r2SCAN predicts that SiC (10-11) in P6_3mc, no. 186 (4H polytype, 15.5 Å slab, relaxed in the 1×1 cell, cut between atomic planes 0.48 Å apart, with Si outermost on one side and C on the other, on the side cut with C outermost, for the Si atom 0.85 Å below the outermost atom) (remark: may depend on the slab's thickness) has an atomic displacement along the outward surface normal from the bulk-truncated position of -0.09 angstrom, a displacement parallel to the surface from the ideal bulk site of 0.28 angstrom, a Bader charge of 2.63 e, a d_min(Si-C) of 1.811 angstrom and an atomic moment μ_at of 0.00 Bohr magnetons.

transition-state theory on HSE06-D3(BJ)//r2SCAN+rVV10 predicts that the etch step (*Si)(*SiH)2SiF + HF(g) → (*Si)(*SiH)SiF2 + *SiH2 (HF breaking the Si-Si chain bond) on hydrogen-terminated silicon (110) with one Si-H bond per top-layer atom (1.25 nm² surface cell) (remark: r2SCAN+rVV10 missed its lab check on barriers) has a log10 of the reaction rate per free site in s⁻¹ from the gas phase at 1 Torr and 25 °C of -25.3, a log10 of the reaction rate per free site in s⁻¹ from the gas phase at 1 Torr and 250 °C of -13.2, a log10 of the reaction rate per free site in s⁻¹ from the gas phase at 1 Torr and 600 °C of -6.6, a log10 of the rate constant in s⁻¹ for reaction from the adsorbed state at 25 °C of -20.0 and a log10 of the rate constant in s⁻¹ for reaction from the adsorbed state at 250 °C of -6.3.

rev-vdW-DF2//r2SCAN+rVV10 gives the reaction Ge-H* + SiMe3(NMe2) → Ge-SiMe3* + HNMe2 (SiMe3(NMe2) = (dimethylamino)trimethylsilane) on Si0.5Ge0.5(100), with OH on each dimer's Si and H on its Ge, on alternate sides of the row (1.22 nm² cell) (remark: r2SCAN+rVV10 missed its lab check on barriers; one random arrangement of the alloy) an activation barrier from the adsorbed state of 1.16 eV and a transition-state level, with the zero of energy at the separated reactants of 0.33 eV.

r2SCAN ΔSCF gives an O atom (neighbours Zn at 2.04 Å (which has 4 O), In at 2.06 Å (4 O), In at 2.13 Å (4 O); 1.87 Å from the defect) at an O vacancy (charge +2; the missing O was bonded to 4 In; nearest metals In at 2.1 Å, In at 2.2 Å, In at 2.4 Å, In at 2.8 Å and Zn at 3.0 Å) in a-InZnO (In:Zn = 1:2) (remark: not checked against measurements; a learned potential made the glass; includes a lasting rearrangement of the glass; without the cell's charged background, about 0.2 eV higher per unit of positive charge) an E_B(O 1s) − ⟨E_B(O 1s, defect-free film)⟩ of 0.43 eV.

r2SCAN predicts that SiGe (F-43m) at a substitutional B doping level of 3.7×10²⁰ cm⁻³ (Si-site dopant fraction x = 1.56%) (atomically ordered alloy, neutral dopants on a regular lattice, r2SCAN cell of the dopant-free crystal, SOC off) (remark: not checked against measurements) has a cell volume times rms matrix element of the dopant potential between valence states separated by 0.49 Å⁻¹ and lying 0.26 eV from the band edge of 22 eV Å³.

HSE06 ΔSCF on r2SCAN+rVV10 geometries gives a C atom (in C6H17HfN2O; bonded to 3 H and C; one of 2 alike) of the adsorbed product of the step O-Hf(NEtMe)3* + H2O → O-Hf(NEtMe)2(OH)* + HNEtMe (earlier: Hf(NEtMe)4 binds at O-H and loses NEtMe as HNEtMe) on α-cristobalite SiO2(101) with 4.9 single silanols per nm² (coverage 0.61 per nm²) (remark: not checked against measurements; the product may have lower forms) a C 1s CLS (ref.: C bonded to 3 H and 1 C in gaseous Hf(NMeEt)4) of -0.42 eV.

PBEsol gives a freestanding 2.94-nm-thick (111)-oriented thin film of Pt in Fm-3m, no. 225 (number of atomic layers N = 13) (remark: this method missed its lab check on elements' work functions) a Φ of 5.87 eV.

B2GP-PLYP-D3(BJ)//ωB97X-D3(BJ) gives the gas-phase dissociative ionization e⁻ + WOF2 → WF2 + O⁺ + 2 e⁻ (remark: not checked against measurements; a ground state's spin is unsure) a 0 K thermochemical limit for the reaction of 21.27 eV.

r2SCAN-D4//PBE0-D3(BJ) predicts that the gas-phase reaction TiBr4 + H2S → TiBr3(SH) + HBr (remark: not checked against measurements) has a 298 K reaction enthalpy of 55.3 kJ mol⁻¹.

LAK on r2SCAN geometries predicts that an O atom (bonded to 2 In and 1 Ga; 3.81 Å from the defect) at an O vacancy holding one H (charge +1; as H on metal; the missing O was bonded to 1 In and 2 Ga; nearest metals Ga at 1.9 Å, Ga at 1.9 Å, In at 2.7 Å, Zn at 3.4 Å and In at 3.5 Å) in amorphous In-Ga-Zn oxide (In:Ga:Zn = 1:3:2) (remark: such values missed their lab check; a learned potential made the glass) has a ¹⁷O C_Q of 5.49 MHz.

PBEsol gives antipolar orthorhombic (Pbca) HfO2 with Mg on 3.12% of the cation sites and compensating vacancies on 1.56% of the O sites (clamped to the polar phase's (111) plane at +3% biaxial strain, in its own lowest orientation, one quasi-random Hf31MgO63 cell) (remark: not checked against measurements) a calculated E_gap (counting any defect levels) of 4.00 eV.

ωB97M-V//ωB97X-D3(BJ) gives the gas-phase dissociation RhCp(PF3)⁻ → RhCp⁻ + PF3 (remark: not checked against measurements) a D(0 K) of 3.00 eV.

scalar-relativistic ωB97M-V gives an isolated system of one neutral boron atom and one neutral rubidium atom (vs. E_cm, classical scattering on the repulsive part of V(r), lowest state found) (remark: not checked against measurements) a momentum-transfer cross section at 100 eV of 2.56 Å², a momentum-transfer cross section at 300 eV of 1.35 Å², a momentum-transfer cross section at 1000 eV of 0.582 Å² and a momentum-transfer cross section at 3000 eV of 0.236 Å².

PBEsol gives randomly placed C atoms on Si sites in NiSi in Pnma (3.1 per 100 lattice sites, or 6% of the Si sites) a r.m.s. atomic displacement √⟨u²⟩ relative to the lattice sites of 0.13 angstrom and a largest principal strain against the perfect crystal at equal volume (in any cell, uncertain by up to 2 points) of 1.0 %.

r2SCAN with semicore states predicts that an In atom (bonded to 6 O at 2.10 to 2.27 Å) in amorphous 2:2:1 indium-gallium-zinc oxide (pristine, quenched model 7) (remark: such values missed their lab check, which had only other elements; a learned potential made the glass) has a ¹¹⁵In C_Q of -213 MHz.

r2SCAN+rVV10 predicts that (Zn, Si)-codoped w-AlN with Zn on 25% and Si on 25% of cation sites (fully relaxed, single Al24Zn12Si12N48 SQS) (remark: this method missed its lab check) has a thickness-mode electromechanical coupling coefficient kt² of 3.3 %.

transition-state theory on rev-vdW-DF2//r2SCAN+rVV10 gives MoO2Cl2 adsorbed on a full inhibitor layer of chlorotrimethylsilane (bound by SiMe3Cl → SiC3H9* + Cl*; 2.0 per nm²) on clean Mo(110) surface (1.54 nm² supercell) (remark: not checked against measurements; the inhibitors move aside, over an unknown barrier; with estimated vibrations) a k_B T² d ln k_des/dT for molecular desorption at 400 °C of 3.55 eV, a 250 °C rate constant for desorption as the intact molecule, as log10(k/s⁻¹) of -16.1, a 400 °C rate constant for desorption as the intact molecule, as log10(k/s⁻¹) of -8.4 and a 550 °C rate constant for desorption as the intact molecule, as log10(k/s⁻¹) of -3.6.

rev-vdW-DF2 gives the reaction Ru(EtCp)(dmpd)* → Ru(CH3C(CH)CHC(CH2)CH3)(EtCp)* + H* on Ru(0001) precovered with 10.1 H per nm² (1.59 nm² cell, dmpd: 2,4-dimethylpentadienyl) (remark: the search may have missed a lower arrangement of the layer) a C-H bond length in the transition state (breaking bond) of 1.43 angstrom, a TS imaginary mode frequency with a frozen slab (absolute value) of 517 cm^-1, a net Bader charge of the adsorbate at the transition state of -0.16 e and a ZPE correction to the forward barrier of -0.27 eV.

HSE06 predicts that O interstitial near the amorphous HfO2/amorphous In3GaZn2O8 interface (0.4 Å into the amorphous In3GaZn2O8 from interface 1, bonded to 1 Hf + 1 O + 2 Zn at charge 0, bonded to 2 In + 2 Zn at charge -2) (remark: one site in one model; this method missed its lab check) has an a_iso (17O, atom with the most spin, q = -1) of -42.4 MHz.

rev-vdW-DF2 on r2SCAN+rVV10 geometries gives one Cl atom on free-standing monolayer h-BN with a divacancy (at the transition state for passing through) (remark: bonds of the sheet break open) a total magnetization of 1 Bohr magnetons.

harmonic transition-state theory on rev-vdW-DF2 gives the reaction Rh(C2H4)2(Cp)* → Rh(C2H4)(Cp)* + C2H4* on Rh(111) precovered with 1.9 (Cp) per nm² (surface cell area 1.57 nm²) (remark: this method missed its lab check on clean surfaces' barriers; any barrier to entering the layer is left out; only an estimate, as no saddle converged; may be too fast, as any rise to the separated fragments isn't counted) a log10(s_r) at 300 °C, with s_r the reactive sticking coefficient without blocking by the layer of -3.1.

HSE06-D3(BJ)//r2SCAN+rVV10 gives the reaction pyrrole → NC4H4* + H* (by N-H scission, opening one of the surface's Si-N bonds) on a-Si3N4 surface bearing 4.3 NH2 groups and 4.3 NH groups per nm² (1.16 nm² supercell) (remark: not checked against measurements; its edge-sharing tetrahedra may be unusually reactive; one patch of a glass that a learned potential made; the slab has a lower form) a reaction energy before product desorption, relative to the separated reactants, with the surface annealed of -0.72 eV.

one-shot HSE06 on r2SCAN+rVV10 orbitals and geometries gives a (11-20)-cut slab of B4 (wurtzite, P63mc) GaN with 8 cationic layers and vacuum on both sides (adsorbate-free) (remark: not checked against measurements) an E_surf (mean of both faces) of 1.87 J m⁻² and an excess energy over wurtzite bulk (P63mc) of 418.4 meV per cation.

r2SCAN+rVV10 gives a freestanding (001)-oriented tetragonal Hf0.5Zr0.5O2 (P42/nmc) thin film with a thickness of 6 cation layers (indexed on a 3.6 × 3.6 × 5.2 Å cell, Hf and Zr in alternate planes, at +3% biaxial strain, bare, held to its symmetry) (remark: not checked against measurements; keeps its phase only while its symmetry is held) a diagonal component of the surface stress tensor along the 5.21 Å cell edge (tension positive) of -0.37 N/m, a surface stress f_⊥ (perpendicular to the 5.21 Å cell edge, positive for tension) of 0.40 N/m and a shear surface stress along the 5.21 Å cell edge (absolute value) of 5.98 N/m.